crystal & space group & system & method & remark & result \\
\hline
reactant complex of the gas-phase abstraction Ni(tmeda)Cl2 + F → Ni(CH3N(CH3)CH2CHN(CH3)CH3)Cl2 + HF & - & doublet; tmeda: tetramethylethylenediamine & ωB97X-D3(BJ) & spin-contaminated & C–H distance (bond broken in the reaction) 1.10 Å; Mayer bond order of the reaction's scissile C–H bond 0.91; r_F–H (bond formed during the reaction) 2.33 Å; Mayer bond order (MBO) of the F–H bond created during the reaction 0.00 \\
SrF2(111) slab & - & reaction Sr* + 2 F* + 2 CH3OH(g) → Sr vacancy + Sr(OCH3)2(g) + 2 HF(g) at a top Sr atom (originally bonded to 7 F), 1.29 nm² cell & rev-vdW-DF2//r²SCAN+rVV10 & r2SCAN+rVV10 missed its lab check on which materials etch & overall reaction energy per atom removed 7.60 eV \\
B on Si's site with added H near the interface of nitrided SiO2 on the polar faces of 4H-SiC & - & 3.7 Å into the 4H-SiC from interface 1, the Si face, (0001), of 4H-SiC against nitrided SiO2 & hybrid DFT (HSE06) & one site in one model; not checked against measurements & binding energy E_b referenced to an isolated H atom, positive for a bound state, with the defect charge unchanged at 0 3.86 eV; binding energy E_b referenced to an isolated H atom, positive for a bound state, with the defect charge unchanged at -1 1.34 eV; E_b(H) (free-atom reference, E_F = E_V of 4H-SiC, positive if bound) 3.86 eV; H binding energy E_b (free-atom reference, positive if bound, E_F at 4H-SiC midgap) 3.27 eV; hydrogen binding energy referenced to the isolated atom in the n-type limit (Fermi energy at the CBM of 4H-SiC, positive if favorable) 1.71 eV \\
Se-doped GaAlAs2 (P-4m2, 3.12% of As sites substituted, 6.8×10²⁰ cm⁻³) & - & ordered alloy, periodic array of neutral dopants, at the undoped r2SCAN lattice, no spin-orbit coupling & TASK on r²SCAN geometries & not checked against measurements & dopant scattering strength for electrons 0.00 eV from the band edge at scattering vector 1.11 Å⁻¹, as rms matrix element times cell volume 63 eV Å³ \\
SiO2 & P3121 & cleavage on the (01-11) plane, α-quartz structure, cut between atomic planes 0.94 Å apart, with O outermost on both sides & PBEsol on rescaled r²SCAN geometries & not checked against measurements; the indices depend on the axes' setting, which may be turned 180° about c from the usual one & ideal work of separation W_sep to create two unrelaxed surfaces 5.52 J/m^2; ideal cleavage strength (rigid separation, estimated at the opening where the r2SCAN stress peaks) 42.2 GPa \\
step CH3CH2OH* → CH3CHOH* + H* on hfac-precovered Ir(111) (1.9 hfac/nm²) & - & 1.61 nm² cell, hfac: hexafluoroacetylacetonate & RPBE//rev-vdW-DF2 & not checked against measurements & ΔE of reaction with adsorbates at infinite separation 0.35 eV \\
Hf(NH3)Cl4* fragmentation step giving HfCl4* + NH3* on a HfN(100) slab with an Hf/N mixed termination & - & - & harmonic transition-state theory on r²SCAN+rVV10//rev-vdW-DF2 & the same calculation in rev-vdW-DF2 missed its lab check on barriers; no saddle was found on the path & base-10 logarithm of the forward reaction rate constant in s⁻¹ at 200 °C 3.1; base-10 logarithm of the forward reaction rate constant in s⁻¹ at 300 °C 5.5; base-10 logarithm of the forward reaction rate constant in s⁻¹ at 400 °C 7.2; log10 of the site-normalized backward rate constant in s⁻¹ at unit coverages, 300 °C 6.3 \\
Co(EtCp)2 adsorbed on Si-terminated CoSi2(111) precovered with 2.7 N(CH3)2 per nm² & - & 1.49 nm² cell & RPBE//rev-vdW-DF2 & the same calculation in rev-vdW-DF2 missed its lab check on clean surfaces & E_ads (negative if bound) 0.59 eV \\